formula, space group, system, method, remark, result
Al1 Ir1, Pm-3m, "oxygen trapped by the iridium vacancy, O with 4 Al and 1 Ir neighbors", RPBE on rescaled r²SCAN geometries, "not checked against measurements; the real crystal is probably full of vacancies, unlike this ideal one", "binding energy Eb between the vacancy and the O interstitial (zero-point vibrations omitted, positive if binding is favourable) 2.47 eV; energy released when the vacancy captures an interstitial O atom (positive if exothermic, with r²SCAN zero-point correction) 2.50 eV"
W, Im-3m, "O trapped at a vacancy, O next to 5 W", RPBE on rescaled r²SCAN geometries, not checked against measurements, "binding energy Eb between the vacancy and the O interstitial (zero-point vibrations omitted, positive if binding is favourable) 3.06 eV; energy released when the vacancy captures an interstitial O atom (positive if exothermic, with r²SCAN zero-point correction) 3.10 eV"
Al2 Cu1, I4/mcm, "oxygen trapped by the aluminum vacancy, O at a site neighboring 3 Al", r²SCAN+rVV10 on rescaled r²SCAN geometries, not checked against measurements, "binding energy Eb between the vacancy and the O interstitial (zero-point vibrations omitted, positive if binding is favourable) 0.28 eV; energy released when the vacancy captures an interstitial O atom (positive if exothermic, with r²SCAN zero-point correction) 0.27 eV"
Co, P63/mmc, "O trapped at a vacancy, ferromagnetic, O next to 5 Co", RPBE, not checked against measurements, "binding energy Eb between the vacancy and the O interstitial (zero-point vibrations omitted, positive if binding is favourable) 1.07 eV; interstitial O–vacancy binding energy including zero-point energy (positive = attractive) 1.08 eV"
C1 Ta1, Fm-3m, "oxygen trapped by the tantalum vacancy, O with 5 Ta in its coordination shell, host C pushed out of the lattice sites", DFT (r2SCAN), not checked against measurements, "binding energy Eb between the vacancy and the O interstitial (zero-point vibrations omitted, positive if binding is favourable) 2.81 eV; interstitial O–vacancy binding energy including zero-point energy (positive = attractive) 2.86 eV"
TiAl3, I4/mmm, "O trapped at a vacancy of Ti, O next to 3 Al and 1 Ti", r²SCAN+rVV10 on rescaled r²SCAN geometries, not checked against measurements, "binding energy Eb between the vacancy and the O interstitial (zero-point vibrations omitted, positive if binding is favourable) 1.06 eV; energy released when the vacancy captures an interstitial O atom (positive if exothermic, with r²SCAN zero-point correction) 1.05 eV"
Rh, Fm-3m, "O trapped at a vacancy, O next to 3 Rh", PBEsol on rescaled r²SCAN geometries, not checked against measurements, "binding energy Eb between the vacancy and the O interstitial (zero-point vibrations omitted, positive if binding is favourable) 1.82 eV; energy released when the vacancy captures an interstitial O atom (positive if exothermic, with r²SCAN zero-point correction) 1.85 eV"
Pt, Fm-3m, "O bound to a monovacancy, O at a site neighboring 3 Pt", PBEsol on rescaled r²SCAN geometries, "not checked against measurements; run without spin, though r2SCAN would give the crystal moments", "binding energy Eb between the vacancy and the O interstitial (zero-point vibrations omitted, positive if binding is favourable) 1.17 eV; energy released when the vacancy captures an interstitial O atom (positive if exothermic, with r²SCAN zero-point correction) 1.18 eV"